DFT results

Compound  Symmetry  Case  Theory  Remark  Result
theta-aluminum(III) oxide  C2/m, No. 12  pair made of a vacancy on the aluminum sublattice and the hydrogen interstitial (V_Al–H_i), charge 0, spin 1, on the Al site with 4 O at a mean 1.77 Å, about C1 symmetry, nucleus: O with 2 Al at 1.90 Å, with the most spin  r2SCAN on HSE06 geometries  in a test radical the isotropic part was over 25% off the all-electron value  a_iso(¹⁷O) -50.5 MHz; ¹⁷O anisotropic HFCC A_aniso (A∥ = A_iso + 2A_aniso) -64.6 MHz
m-hafnium(IV) oxide  -  pair made of a substitutional yttrium impurity at the hafnium site and the copper interstitial (Y_Hf–Cu_i), charge +1, spin 1/2, about C1 symmetry, nucleus: O with 1 Cu at 1.90 Å, 2 Hf at 2.13 to 2.14 Å and 1 Y at 2.30 Å, 1.9 Å from the atom with the most spin  PBEsol on HSE06 geometries  -  a_iso(¹⁷O) -24.6 MHz; ¹⁷O anisotropic HFCC A_aniso (A∥ = A_iso + 2A_aniso) -18.6 MHz; Voronoi spin population of the atom 0.112 electrons
HfZrO4 (hafnium zirconate)  Pc, No. 7  pair made of a substitutional lanthanum impurity at the hafnium site and a substitutional yttrium impurity at the hafnium site (La_Hf–Y_Hf), polar orthorhombic phase, Hf and Zr in alternate (001) planes, charge -1, spin 1/2, about C1 symmetry, nucleus: O with 1 Zr at 2.07 Å, 1 O at 2.13 Å, 1 Y at 2.22 Å and 1 La at 2.29 Å, with the most spin  DD-PBE0 on HSE06 geometries  this charge is never the stable one  a_iso(¹⁷O) -53.4 MHz; ¹⁷O anisotropic HFCC A_aniso (A∥ = A_iso + 2A_aniso) -86.9 MHz; ¹⁷O quadrupolar coupling constant CQ -9.40 MHz; Voronoi spin population of the atom 0.534 electrons
α-quartz silicon(IV) oxide  P3221, No. 154  pair made of a substitutional aluminum impurity at the silicon site and the lithium interstitial (Al_Si–Li_i), charge +1, spin 1/2, about C1 symmetry, nucleus: O with 2 Si at 1.60 to 1.64 Å, 2.52 Å from the atom with the most spin  PBEsol on HSE06 geometries  HSE06, which gave the structure, may spread the hole too far  a_iso(¹⁷O) -7.63 MHz; ¹⁷O anisotropic HFCC A_aniso (A∥ = A_iso + 2A_aniso) -16.9 MHz; ¹⁷O quadrupolar coupling constant CQ -4.25 MHz; Voronoi spin population of the atom 0.102 electrons